First-principles data

Task: estimate the r²SCAN result for SrCa2Mg2Ga2 [R-3m].
Answer: ΔH_f -0.31 eV per atom